First-principles data

ZnBa₂TeS₅ (Cmc2₁) was studied in r2SCAN+rVV10, where its E_nonpolar − E_polar equals 90.4 meV atom⁻¹.
Within r²SCAN, ErNaO₂ (R3̄m) (T/K = 300) is found to have a cubic-to-harmonic force ratio in percent at classical thermal displacements of 18, a four-phonon scattering as a percentage of all scattering of heat-carrying phonons of 9 and an off-diagonal contribution to lattice thermal conductivity in percent of 2.
copper selenite (P2₁/c) (T/K = 600) was studied in r2SCAN+rVV10, where its κ_L equals 2.4 W m⁻¹ K⁻¹, its isotopically pure κ_ph equals 2.4 W m⁻¹ K⁻¹, its κ_ph with boundary scattering for 100 nm grains equals 2.0 W m⁻¹ K⁻¹, its lattice thermal diffusivity α_L equals 0.83 mm²/s, its volumetric specific heat at constant volume equals 2.86 MJ/(m³ K) and its mode-heat-capacity-weighted average anharmonic linewidth as a percentage of frequency equals 5.3.
Within r²SCAN, D019 Fe3Ge (P63/mmc) is found to have an average on-site IFC (Fe) of 129 N/m and an average on-site IFC (Ge) of 142 N/m.
Within r2SCAN+SOC, conduction electrons in Sr₆Se₅ (C2/m) (remark: The undoped crystal's own electrons and holes change the coefficient by 10 μV/K or more up to 10¹⁹ per cm³ at 600 K and up to 10²⁰ at 900 K, and the second set's often at heavier doping and lower temperature too. Those values hang on the gap, and on giving electrons and holes the same relaxation time. r2SCAN usually makes a gap too narrow. HSE06 gives these bands a gap of 0.71 eV) is found to have a maximum PF/τ at 300 K of 11 ×10¹⁰ W/(m K² s), a maximum PF/τ at 600 K of 26 ×10¹⁰ W/(m K² s) and a maximum PF/τ at 900 K of 39 ×10¹⁰ W/(m K² s).
Within r²SCAN, La₃Te₂S (P3̄m1) is found to have a plasma frequency ω_p of 3.7 eV, a Fermi velocity v_F (rms) of 0.49 ×10⁶ m/s, a N(E_F) for both spins of 0.68 per eV per atom, an electron-phonon coupling strength of 0.45, an electron–phonon transport coupling constant λ_tr of 0.51 and a phonon energy ħω where cumulative λ_tr(ω) reaches λ_tr/2 of 10 meV.
Holes in SrGa2Se4 (Cccm) was studied in r2SCAN+SOC, where its maximum PF/τ at 300 K equals 15 ×10¹⁰ W/(m K² s), its maximum PF/τ at 600 K equals 30 ×10¹⁰ W/(m K² s) and its maximum PF/τ at 900 K equals 40 ×10¹⁰ W/(m K² s).
ordered PbZr₀.₇₅Ti₀.₂₅O₃ (P1) was studied in r²SCAN (remark: signs depend on the cell's orientation), where its r22 Pockels coefficient equals 15.1 pm/V, its r61 Pockels coefficient equals 11.8 pm/V, its r33 Pockels coefficient equals -11.7 pm/V, its r12 Pockels coefficient equals 8.57 pm/V, its r11 Pockels coefficient equals 6.20 pm/V and its r32 Pockels coefficient equals 5.37 pm/V.